Simulation summary

Na₂ZnS₂ (#14) by r²SCAN with spin–orbit coupling -> r2SCAN-calculated gap including spin-orbit effects 2.95 eV